Formula; Space group; System; Functional; Remark; Result
Sn3Ge5C2; Imm2; (100) surface, 7.7 Å film; r²SCAN+rVV10; -; density of states within about 0.2 eV of the Fermi level 0.201 states/eV per atom
Li7VN4; P4_2/nmc; neutral vanadium-site vacancy, pure-element reservoirs, 48-atom supercell; hybrid DFT (HSE06); doubtful: it includes the strain energy of another functional's geometry; defect formation energy 13.4 eV
PbTe; -; (11-20) thin film, roughly 11 Å in thickness, outermost Pb sites occupied by Ge; DFT (PBEsol); -; "mean distance to the nearest neighbour 3.019 Å; height between the outermost atoms 8.398 Å; distance from a replaced site to the nearest atom of the rest of the film 2.852 Å"
Lu6IrTe2; P-62m; -; DFT (r2SCAN); -; energy of formation -0.9 eV/atom
ZrPd7As2; Fmmm; -; r²SCAN+SOC; -; density of states within about 0.4 eV of the Fermi level 0.409 states/eV per atom
AuGeTe4; -; (100) film, about 10 Å thick (on the ordered crystal's own axes), with S for the outermost Te; HSEsol+SOC; -; theoretical band gap 0.0 eV
B11 TiAg; P4/nmm; In-on-Ag substitution, sublattice concentration 1/16; DFT (r2SCAN); -; substitution energy -0.2 eV
L12 TiNi3; -; -; DFT (PBEsol); doubtful: the average over energy may be far from the value at the Fermi level itself, and can even change the other way; density of states within about 0.4 eV of the Fermi level 0.830 states/eV per atom
(10-10) CoGa2Al6 surface; P-62m; 5.9 Å thick layer; DFT (PBEsol); -; density of states within about 0.2 eV of the Fermi level 0.550 states/eV per atom
rock salt CaO; -; Sc-on-Ca substitution, dopant: Sc, 6.25%; DFT-LDA; doubtful: the moment doesn't fit the electron count, so bands are partly filled on this k-mesh; "net spin moment of the cell 0.748 μB; largest spin moment on one atom 0.194 μB"
Cd4Hg2Se5Te; P3m1; neutral H interstitial defect, 48-atom supercell; optB88-vdW; -; theoretical gap between filled and empty levels 0.000 eV
ZrVN2; P4/mmm; -; DFT (r2SCAN); -; "density of states within about 0.4 eV of the Fermi level 0.433 states/eV per atom; spin polarisation near the Fermi level 54.12 %; largest spin moment on one atom 1.913 μB"
YCuMnTe3; Cmcm; -; DFT-LDA; -; "density of states within about 0.4 eV of the Fermi level 0.225 states/eV per atom; spin polarisation near the Fermi level 11.64 %; largest spin moment on one atom 4.480 μB"
MgZr6N; P-1; Ti-on-Zr substitution (14-fold site), sublattice concentration 1/18; DFT (r2SCAN); -; substitution energy 0.3 eV
(1 0 0) ZrTi3Nb3 surface; P2_1/m; 13.3 Å thick layer; DFT (r2SCAN); -; density of states within about 0.2 eV of the Fermi level 1.151 states/eV per atom
Ta2MoPd; P4/mmm; -; PET-OMat-S (machine-learned potential); without LO-TO splitting; top optical phonon 232 cm-1